First-principles data

clean Ru(0001), reaction [C2H5O]* + Ru(EtCp)(dmpd) → dmpd* + [C2H5O]Ru(EtCp) (Ru(EtCp)(dmpd) = (2,4-dimethylpentadienyl)(ethylcyclopentadienyl)ruthenium) at a full inhibitor layer of ethanol (bound by EtOH → C2H5O* + ½ H2; 5.7 per nm²), in-plane cell area 1.57 nm², pressure of the gas 10 Pa | transition-state theory on r2SCAN+rVV10 (remark: not checked against measurements; a higher saddle may lie on the way; an inhibitor lifts off the surface, over an unknown barrier; from a constrained structure, not a true saddle; the separated products may be too high; with estimated vibrations) | log10 of the site-normalised net rate (s⁻¹) at 150 °C, parallel reactions not considered -35.7 | log10 of the site-normalised net rate (s⁻¹) at 250 °C, parallel reactions not considered -28.5 | log10 of the site-normalised net rate (s⁻¹) at 350 °C, parallel reactions not considered -23.5